Calculated properties

Task: estimate the r²SCAN result for YTa3O9 (No. 62).
Answer: theoretical least direct gap 3.27 eV and theoretical band gap with spin-orbit coupling 3.23 eV

Task: estimate the r²SCAN result for Ag3CrS4 (No. 121).
Answer: elastic constant (C11) 77.5 GPa, elastic constant (C12) 58.5 GPa, elastic constant (C13) 54.7 GPa, elastic constant (C33) 71.9 GPa, elastic constant (C44) 9.5 GPa and elastic constant (C66) 11.0 GPa

Q: What does r²SCAN give for ScCuIn2 (No. 139)?
A: The interband ε2 (0.5 eV) is 44, the interband ε2 (0.75 eV) is 38, the interband ε2 (1 eV) is 47, the interband ε2 (1.25 eV) is 42, the interband ε2 (1.5 eV) is 27 and the interband ε2 (2 eV) is 25.

Q: What does r²SCAN give for Ba3SrAu (No. 8)?
A: The magnetic moment is 0.05 μB per atom.

Task: estimate the r²SCAN result for AgAuZn6 (No. 148).
Answer: elastic constant (C15) -4.6 GPa

Task: estimate the r²SCAN result for HfNbSi2P2 (No. 99).
Answer: permittivity at 633 nm (ε1) 14 and permittivity at 633 nm (ε2) 13

Q: What does r²SCAN give for Y3Sc2Ge3 (P63/mcm)?
A: The electrons per atom (filled shells, Ge 4p) is 3.3 and the band centre from the Fermi level (filled shells, Ge 4p) is -2.27 eV.

Task: estimate the r²SCAN result for Y2AlGe2 (No. 71).
Answer: electrons per atom (filled shells, Ge 4p) 3.0 and band centre from the Fermi level (filled shells, Ge 4p) -2.81 eV

Task: estimate the r²SCAN result for Ti2Ru5GaB2 (No. 127).
Answer: unscreened plasma energy of free electrons 3.64 eV, least unscreened plasma energy over polarisations 2.59 eV, lowest plasmon 22.99 eV, sunlight absorbed by an opaque piece 45 %, daylight through a 10 nm film 17 % and width of hyperbolic range 0.00 eV

Task: estimate the r²SCAN result for Sc2CoPt9 (No. 123).
Answer: electrons per atom (filled shells, Sc 3d) 1.9, band centre from the Fermi level (filled shells, Sc 3d) -3.19 eV, electrons per atom (filled shells, Co 3d) 7.5, band centre from the Fermi level (filled shells, Co 3d) -3.02 eV, electrons per atom (filled shells, Pt 5d) 9.0 and band centre from the Fermi level (filled shells, Pt 5d) -3.47 eV

Task: estimate the r²SCAN result for Mg8In2Bi (No. 12).
Answer: plasma frequency 6.05 eV, rms Fermi velocity 8.87 ×10⁵ m/s, resistivity times mean free path 12.6 ×10⁻¹⁶ Ω m², lowest plasma frequency 5.80 eV, highest plasma frequency 6.20 eV and resistivity times mean free path along best axis 12.0 ×10⁻¹⁶ Ω m²

Task: estimate the r2SCAN+rVV10 result for KLaSiTe4 (No. 4).
Answer: volume 35.7 Å³ per atom

Q: What does r2SCAN+rVV10 give for Rb3Bi3UTe8 (No. 166)?
A: The mean Bader basin volume (Rb) is 30.7 Å³, the mean Bader basin volume (Bi) is 26.5 Å³, the mean Bader basin volume (U) is 23.2 Å³ and the mean Bader basin volume (Te) is 48.6 Å³.

Task: estimate the r2SCAN+U result for α-Mn2V2O7 (P-1).
Answer: bulk over shear modulus 2.49, longitudinal sound speed 5.85 km/s, transverse sound speed 2.99 km/s, mean sound speed 3.35 km/s, Debye temperature 427 K and minimum lattice thermal conductivity 1.2 W/(m K)

Q: What does r²SCAN give for Hf6Zn5Al (No. 71)?
A: The field gradient Vzz (Al) is -0.14 ×10²¹ V/m², the field gradient's asymmetry (Al) is 0.66, the quadrupole coupling size (Al) is 0.508 MHz and the highest NQR line (Al) is 0.142 MHz.

Task: estimate the r2SCAN+U shifted to the HSE06 gap result for KCrO2 (No. 194).
Answer: onset of direct absorption at 1 per μm 5.08 eV, theoretical onset above band gap 0.21 eV, onset of direct absorption at 10 per μm 5.28 eV, direct absorption at 589 nm 0.00 per μm and efficiency of an ideal solar cell 0.5 μm thick by direct absorption 0.0 %